Computed values

[transition-state theory on optB88-vdW//r²SCAN+rVV10] methylated a-SiO₂ (SiOCH model) with 2.8 Si-CH₃ and 1.4 OH per nm², reaction [CH3O3S]* + Ru(EtCp)2 → EtCp* + [CH3O3S]Ru(EtCp) (Ru(EtCp)2 = bis(ethylcyclopentadienyl)ruthenium) at a full inhibitor layer of methanesulfonic acid (bound by MeSO3H + OH* → CH3SO3* + H2O; 0.7 per nm²), 1.45 nm² supercell, gas pressure 10 Pa (remark: not checked against measurements; a higher saddle may lie on the way; from a constrained structure, not a true saddle; one patch of a glass that a learned potential made; the slab may have a lower form; with estimated vibrations): log10 of the net rate per site in s⁻¹, ignoring competing reactions (150 °C) = -37.5, log10 of the net rate per site in s⁻¹, ignoring competing reactions (250 °C) = -30.5, log10 of the net rate per site in s⁻¹, ignoring competing reactions (350 °C) = -25.8